Crystal; Symmetry; Case; Theory; Remark; Result
In2GaAlSb4; R3m; -; r²SCAN; -; formation energy -0.22 eV per atom
Cu4AuHf; No. 216; (001)-plane biaxial strain: +1%; r²SCAN; -; lowest optical phonon at the zone centre (negative if imaginary) 96.91 cm⁻¹
GaKAsH; No. 156; -; GW (G0W0@PBE); -; calculated band gap 1.72 eV
CsRbTe2; Pmc21; -; HSE06; -; calculated band gap 1.74 eV
BiPb2Cd2As3; No. 5; at the lattice parameters of Cd2Sn2BiAs3; PET-MAD-S 1.6 (machine-learned potential); -; lowest optical phonon at the zone centre (negative if imaginary) 22.55 cm⁻¹
Zn5S4Te; No. 156; -3% uniaxial deformation along [1-100], cell otherwise fixed; HSE06; -; calculated band gap 0.94 eV
Ba2SeTe; No. 123; -; PBEsol; -; volume 38.8 Å³ per atom
AuF2; No. 64; uniaxial [001] strain of +2%; BEEF-vdW; doubtful: it relaxed to a cell whose proportions differ from the given one's by over 8%; volume 18.2 Å³ per atom
BaSrNb2O6; Fm-3m; -; rSCAN; -; formation energy -3.06 eV per atom
VYOSe2; No. 12; pressure: 10 GPa; r²SCAN+D3(BJ); -; net magnetic moment 0.40 μB per atom
SrBaTe2; No. 123; uniaxial [001] strain of -2%; r²SCAN; -; "energy relative to the unstrained cell 4.311 meV/atom; uniaxial stress, positive in tension -1.700 GPa"
Pt2CuSi; P4/mmm; -; PBEsol+SOC; doubtful: it includes the strain energy of another functional's geometry; formation energy -0.36 eV per atom